First-principles data

a-InGaZnO₄, Zn atom (bonded to 5 O; 3.62 Å from the defect) at an O vacancy holding two H (charge 0; as two H on metals; the missing O was bonded to 3 In and 1 Ga; nearest metals Ga at 1.7 Å, In at 2.1 Å, In at 2.3 Å, In at 2.6 Å and Zn at 3.4 Å) by r2SCAN (remark: such values missed their lab check; a learned potential made the glass) -> quadrupole coupling C_Q of ⁶⁷Zn 31.9 MHz, field-gradient asymmetry η 0.38